Calculated properties

With r2SCAN on HSE06 geometries, we obtain for Be on Ga's site next to interstitial F in wurtzite GaN (P63mc) (charge -1, spin 1/2, about Cs symmetry, nucleus: Ga with 4 N at 1.87 to 1.96 Å, 1.87 Å from the atom with the most spin) an e²qQ/h for ⁶⁹Ga of 20.3 MHz and a Voronoi atomic spin population ρ of -0.007 electrons.
Calculations on neodymium-doped ZrO2 in the polar Pca2_1 phase, Nd on 6.25% of cation sites with compensating V_O on 1.56% of O sites ((001) film, 0% biaxial strain, one Zr30Nd2O63 SQS) with r2SCAN+rVV10 yield a V/N_cation of 34.47 Å^3, a ⟨δ_polar⟩ of the anions from fluorite sites of 0.273 Å and an average in-plane stress (positive = tensile, negative = compressive) of 0.0 GPa.
With r2SCAN ΔSCF on r2SCAN+rVV10 geometries, we obtain for an F atom (in F3Si; bonded to Si, and to Ga of the surface) of reacted SiF4 (split into F3Si (on Ga and O) and F (on Ga)) on bare β-Ga2O3(010) (coverage 0.73 per nm²) (remark: its lab check passed, but had no case like this; the surface is metastable, as it has a lower form; other products may be lower) a F 1s BE (vs. E_vac of the adsorbate-free surface, one-point calibration to experiment) of 693.88 eV.
Calculations on an O atom (bonded to 2 In and 1 Ga at 1.82 to 2.13 Å) in a-In–Ga–Zn–O with cation ratio In:Ga:Zn = 3:1:1 (quenched sample no. 6, free of defects) with LAK on r2SCAN geometries (remark: such values missed their lab check; a learned potential made the glass) yield an electric quadrupole coupling constant C_Q of the O-17 nucleus of 5.52 MHz.
Calculations on an O atom (bonded to 1 In and 2 Ga; 3.65 Å from the defect) at an O vacancy with one H 2.1 Å away (charge -1; as H on metal; the missing O was bonded to 1 In and 2 Ga; the metals nearest to the vacant site are Ga at 1.4 Å, In at 1.7 Å, Ga at 2.5 Å, Ga at 3.4 Å and Ga at 3.4 Å) in a-InGaO (In:Ga = 1:1) with DFT (r2SCAN) (remark: not checked against measurements; a learned potential made the glass; the structure isn't a minimum in HSE06; metals trap two of the electrons, and in HSE06 such forms are almost never as stable as charge +1; without the cell's charged background, about 0.2 eV higher per unit of positive charge; with the core hole its sign may differ) yield an O 1s BE shift (initial state only) vs. mean O BE of the defect-free film of 0.34 eV and an O 1s BE shift (initial state only, same atom, defective minus pristine) of -0.14 eV.
With B2GP-PLYP-D3(BJ)//ωB97X-D3(BJ), we obtain for the gas-phase ion-pair formation e⁻ + BMe2(Me-amd) → BMe2⁺ + Me-amd⁻ + e⁻ (Me-amd: N,N'-dimethylacetamidinato) (remark: not checked against measurements) a minimum energy thermochemically required for the reaction at 0 K of 9.40 eV.
With DD-RSH-CAM, we obtain for Sn on Sb's site in Al8SbAs7 (F-43m) (an ordered alloy) (remark: a lower state may be missing; this method missed its lab check) a transition level ε(+1/0) measured from the VBM of 0.13 eV, a transition level ε(+1/0) measured down from the CBM of 1.66 eV, a transition level ε(0/-1) measured from the VBM of 0.83 eV and a transition level ε(0/-1) measured down from the CBM of 0.96 eV.
With DFT (r2SCAN), we obtain for interstitial H paired with F sitting off-centre in the Mo vacancy in molybdenum (Im-3m, cubic) (108-site cell, pair separation 2.66 Å, 2 common host neighbours, F with 5 and H with 4 Mo neighbours) (remark: not checked against measurements; may include binding to the vacancy beside F; the interaction reaches far, so further shells and periodic images may matter) a binding energy (positive for attraction) of 0.086 eV.
Calculations on the band of the Si-N stretch of NH2 bonded to Si (3 modes per cell) at the reacting site before the step N-H* + Hf(OMe)4 → N-Hf(OMe)3* + MeOH on β-Si3N4(0001) with 6.0 NH2 and 6.0 NH per nm² (1.5 nm² cell) with r2SCAN+rVV10 yield an average length of the stretching bonds of 1.728 Å and a Cartesian spring constant between the bonded atoms along the internuclear axis of 20.2 eV/Å².
With PBE0-D3(BJ) on r2SCAN+rVV10 geometries, we obtain for the reaction C-C + HBr → C-Br + H-C of one molecule with one C-C bond in C96H54 model of a-C:H at 36 at% H (representative 1.57 Å C–C bond, attacked C with 1 H + 3 C neighbours, leaving C with 4 C at 98°, 104°, 121° to the bond) (remark: the glass is a bond-switching model) a computed band gap at Γ of the host cell before the molecule is added of 3.67 eV and a computed band gap E_g of the simulation cell (Γ point, pre-reactive complex) of 3.57 eV.
Calculations on the reaction Si-O + H2S → Si-SH + H-O of one molecule with one Si-O bond in amorphous SiO2 (OH/Si = 1/6, modeled as Si36O75H6) (at the saddle point for breaking a typical 1.61 Å bond between the Si under attack (4 O neighbors) and the leaving O (2 Si neighbors, bond angle 156°)) with r2SCAN+rVV10 (remark: the glass is a bond-switching model) yield an imaginary frequency (rest of the glass fixed) of 744 cm⁻¹, a Si–O distance (attacked atom to leaving atom) of 1.94 Å, an internuclear distance r between the attacked silicon and the sulfur of the attacking molecule of 2.35 Å, a r(S_mol···H_transferred) of 1.56 Å and a d(O_leaving–H_transferred) of 1.26 Å.
With DD-r2SCAN, we obtain for an Al antisite on the As site in zinc-blende aluminium arsenide (net spin moment: 2 μB for charge 0, 1 μB for charge -1) (remark: such values missed their lab check) a vertical photoluminescence energy for electron capture at charge 0 of 0.77 eV, a vertical photoionization energy for electron emission from charge state -1 of 1.38 eV, an E_em for hole capture at q = -1 (vertical, if radiative) of 0.97 eV and a vertical absorption energy for exciting a valence band electron to the defect at charge 0 of 1.58 eV.
Calculations on a Pt atom (in C2H6Pt; bonded to 2 C, and to 2 Si and 2 Ni of the surface) of reacted Pt(MeCp)Me3 (split into C2H6Pt (on Ni and Si), C6H7 (on Ni and Si) and CH3 (on Si)) on bare NiSi (010) substrate (Pnma axes, b < a, c) (adsorbate coverage of 0.89 per nm²) with r2SCAN ΔSCF on r2SCAN+rVV10 geometries (remark: its lab check passed, but had no case like this; the thin slab distorts; the surface is metastable, as it has a lower form; its calibration, in a metal, may not carry over; other products may be lower; less sure for a transition metal in a compound) yield a Pt 4f7/2 binding energy (referenced to the Fermi level, calibrated to one measured line) of 72.22 eV.
With r2SCAN + transition-state theory, we obtain for interstitial H in amorphous In-Sn-Zn-O with an In:Sn:Zn atomic ratio of 4:1:1 (number of atoms: 150, sample index: 4) (remark: a learned potential made the glass; not checked against measurements) a ratio of proton to deuteron diffusion coefficients at 100 °C of 1.6, a ratio of proton to deuteron diffusion coefficients at 200 °C of 1.5, a ratio of proton to deuteron diffusion coefficients at 300 °C of 1.4 and a ratio of proton to deuteron diffusion coefficients at 400 °C of 1.4.
Calculations on gaseous ZnEt(SiMe3) (name: ethyl(trimethylsilyl)zinc) with binary-encounter-Bethe (BEB) theory on G0W0 levels//ωB97X-D3(BJ) (remark: this method missed its lab check) yield a peak total electron-impact ionisation cross-section of 23.0 Å².
With optB88-vdW//rev-vdW-DF2, we obtain for the elementary step BH3* ⟶ BH2* + H* on an Ir(111) surface precovered with hexafluoroacetylacetonate at 1.9 nm⁻² (1.61 nm² cell, hfac: hexafluoroacetylacetonate) (remark: not checked against measurements) a reaction energy at infinite separation of the adsorbed species of 0.04 eV.
With HSE06 on r2SCAN+rVV10 geometries, we obtain for orthorhombic Pbca (antipolar) HfO2 doped with Ca at a 3.12% cation-site fraction and O-deficient through 1.56% compensating and 3.12% uncompensated O-site vacancies (fully relaxed, single Hf31CaO61 SQS) (remark: not checked against measurements) a computed energy band gap (counting any defect levels) of 2.45 eV.
Calculations on Co(CH2CHCH2)(CO)3_ad → Co(CH2CHCH2)(CO)2_ad + CO_ad on H-precovered CoSi2(111) (Si-term., 8.1 H_ad/nm²) (1.49 nm² surface supercell) with harmonic transition-state theory on RPBE//rev-vdW-DF2 (remark: the layer has a lower arrangement that the search missed; may be too fast, as any rise to the separated fragments isn't counted; the reactant is unbound in this method, so this means little) yield a log10 of the forward rate constant in s⁻¹ at 200 °C of 10.5, a log10 of the forward rate constant in s⁻¹ at 300 °C of 10.9 and a log10 of the forward rate constant in s⁻¹ at 400 °C of 11.2.
Calculations on the etch step (*O)SiF(CH3)2 + HF(g) + NH3(g) → *OH + NH3(g) + SiF2(CH3)2(g) (HF breaking the last Si-O back bond, with NH3 as the proton's relay) on α-cristobalite SiO2(101) with 4.9 single silanols per nm² (1.63 nm² cell) with r2SCAN+rVV10 (remark: not checked against measurements) yield a ΣE(isolated products) − ΣE(isolated reactants) of -0.06 eV, a reaction energy from separated reactants to adsorbed products of -1.24 eV and a desorption energy E_des of both gas-phase products of 1.18 eV.
With DFT (r2SCAN), we obtain for interstitial H in amorphous In-Sn-Zn-O with an In:Sn:Zn atomic ratio of 1:1:1 (-1 charge, hydroxyl H on an O linked to Zn at 2.05 Å and In at 2.18, 2.58 Å, next O at 1.59 Å from H) (remark: a learned potential made the glass; this method's wavenumbers just missed their lab check) a harmonic O–H bond-stretching wavenumber of 3064 cm⁻¹, an O–H distance of 0.996 Å and a net Bader charge of H of 0.61 e.
Calculations on C on Al's site next to a vacancy of O in alpha-Al2O3 (R-3c) (net spin 0 μB at charge +3 and 1 μB at charge +2, in a metastable form at charge +3) with DD-r2SCAN (remark: one charge is never the lowest (negative U)) yield a transition level ε(+3/+2) measured from the VBM of 4.25 eV and a transition level ε(+3/+2) measured down from the CBM of 5.90 eV.
Calculations on a tetragonal P4mm KNbO3(001) slab between two VN(001) contacts held at the same potential (16 cation planes thick, ending in NbO2 below and KO above, rock-salt VN strained to fit the film, started as one domain, polarized toward the top interface, polarity named as it started) with spin-polarized r2SCAN+rVV10 on geometries relaxed without spin (remark: the same calculation in HSE06 missed its lab check; the film split into two opposed domains, so its polarization and field are only means; carriers spilled into the film in r2SCAN+rVV10, so barriers and fields reflect a pinned band edge, not the interface; rough, as the potential in the film isn't linear) yield an electron barrier Φ_e at the interface with negative bound polarization charge of -0.33 eV, an electron Schottky barrier height with polarization pointing toward the interface of -0.67 eV, a hole barrier Φ_h at the interface with negative bound polarization charge of 2.25 eV and a hole SBH at the interface on the head side of the polarization vector of 2.59 eV.
With hybrid DFT (HSE06), we obtain for a P dopant on a Si site paired with a P dopant on a Ge site in zinc-blende Si0.5Ge0.5 (F-43m, cubic) (an ordered alloy, charge +1, spin 1/2, about C3v symmetry, nucleus: P with 3 Ge at 2.38 Å and 1 P at 2.68 Å, part of the defect and with the most spin) (remark: the isotropic part lacks core polarization) an isotropic ³¹P hyperfine coupling constant of 1135 MHz and a b(³¹P) (A∥ = a + 2b) of 94.0 MHz.
With r2SCAN+rVV10, we obtain for tetragonal HfO2:Al,Ta (P42/nmc, 6.25% Al and 6.25% Ta relative to all cations) (-2% biaxial strain relative to the polar phase's (001) plane, lowest-energy orientation for this phase, one Hf28Al2Ta2O64 SQS cell) (remark: the tetragonal cell is distorted, and is tetragonal only on average) an average Bader charge of Hf of 2.73 e.